## Ca2HgBr6 in R-3
r²SCAN, averaged at 300 K results
average effective mass of holes: 5.02 m0

## H2O adsorbed on MgO(001) under +1% strain
CCSD(T) embedded in MP2 and periodic PBE-D3 results
Eb: 0.599 eV